First-principles data

Formula & Space group & Theory & Result \\
\hline
Ta3 Ti1 V8 & P3m1, no. 156 & DFT-r2SCAN & mean Bader charge on titanium atoms 1.22 e; mean Bader charge on tantalum atoms 0.10 e; mean Bader charge on vanadium atoms -0.19 e \\
Ca$_2$Ge(PO$_4$)$_2$·2H$_2$O & P-1, no. 2 & DFT-r2SCAN & mean Bader charge on calcium atoms 1.67 e; mean Bader charge on germanium atoms 1.45 e; mean Bader charge on hydrogen atoms 0.64 e; mean Bader charge on phosphorus atoms 3.85 e; mean Bader charge on oxygen atoms -1.51 e \\
As1 Sc5 Te5 & C2/m, no. 12 & r²SCAN+rVV10 & mean Bader charge on scandium atoms 1.62 e; mean Bader charge on arsenic atoms -1.85 e; mean Bader charge on tellurium atoms -1.25 e \\
YNi3B & Imma & DFT-r2SCAN & mean Bader charge on yttrium atoms 1.75 e; mean Bader charge on nickel atoms -0.45 e; mean Bader charge on boron atoms -0.42 e \\
Ni2 Sc3 Y1 & C2/m, no. 12 & DFT-r2SCAN & mean Bader charge on yttrium atoms 1.36 e; mean Bader charge on scandium atoms 1.03 e; mean Bader charge on nickel atoms -2.23 e \\
Ho2 Pb3 S12 Sn3 & Pmc2$_1$, no. 26 & DFT-r2SCAN & mean Bader charge on lead atoms 1.15 e; mean Bader charge on holmium atoms 1.98 e; mean Bader charge on tin atoms 1.68 e; mean Bader charge on sulfur atoms -1.04 e \\
In9 Ir2 Sr1 & P6/mmm, no. 191 & DFT-r2SCAN & mean Bader charge on strontium atoms 1.43 e; mean Bader charge on iridium atoms -1.34 e; mean Bader charge on indium atoms 0.14 e \\
Ag1 Ca2 Sn4 Zn3 & P-4m2, no. 115 & DFT-r2SCAN & mean Bader charge on calcium atoms 1.43 e; mean Bader charge on silver atoms -0.45 e; mean Bader charge on zinc atoms -0.14 e; mean Bader charge on tin atoms -0.50 e \\
Cs3 O9 Pa1 U2 & P-3m1, no. 164 & DFT-r2SCAN & mean Bader charge on cesium atoms 0.82 e; mean Bader charge on protactinium atoms 2.95 e; mean Bader charge on uranium atoms 2.80 e; mean Bader charge on oxygen atoms -1.22 e \\
Ge1 Na1 O5 Sb1 & C2/c, no. 15 & DFT-r2SCAN & mean Bader charge on sodium atoms 0.90 e; mean Bader charge on germanium atoms 2.50 e; mean Bader charge on antimony atoms 3.16 e; mean Bader charge on oxygen atoms -1.31 e \\
Ni1 Pd5 Pt2 & I4/mmm, no. 139 & DFT-r2SCAN & mean Bader charge on nickel atoms 0.39 e; mean Bader charge on palladium atoms -0.02 e; mean Bader charge on platinum atoms -0.15 e \\
Ag4 Sc1 Zr1 & P4/mmm, no. 123 & DFT-r2SCAN & mean Bader charge on scandium atoms 1.58 e; mean Bader charge on zirconium atoms 1.50 e; mean Bader charge on silver atoms -0.77 e \\